Au<sub>8</sub>AlSn<sub>2</sub> in C2/m, no. 12 was studied in r²SCAN, where its DOS at the Fermi level equals 0.35 per eV per atom.
BaPdPtAs<sub>2</sub> in I4/mmm, no. 139 was studied in r²SCAN, where its mean atomic volume equals 21.1 Å³/atom.